{"formula": "yttrium aluminum oxide (YAl₃O₆)", "sg": "No. 146", "xc": "r2SCAN+D3(BJ)", "remark": "doubtful", "directional harmonic mean hole mass ⟨1/mh*⟩⁻¹ [m₀]": 1.098}